{"formula": "the reaction Ru(PF3)2* → Ru(PF3)* + PF3* on Ru(0001)", "xc": "optB88-vdW//rev-vdW-DF2", "remark": "the same calculation in rev-vdW-DF2 missed its lab check; an earlier saddle may be higher", "forward barrier Ea,fwd, referenced to the adsorbed reactant [eV]": 0.35}
{"formula": "reaction MoO(PhEt)* → Mo(PhEt)* + O* on Mo(110)", "case": "PhEt: ethylbenzene", "xc": "r²SCAN+rVV10//rev-vdW-DF2", "remark": "the same calculation in rev-vdW-DF2 missed its lab check; the saddle has no imaginary mode on a rigid slab", "forward barrier Ea,fwd, referenced to the adsorbed reactant [eV]": 0.83}